cubic BAs (F-43m), I on As's site | DD-RSH-CAM | E(+/2+) - E_VBM: 0.95 eV | E_CBM - E(+/2+): 0.85 eV | E(0/+) - E_VBM: 1.42 eV | E_CBM - E(0/+): 0.37 eV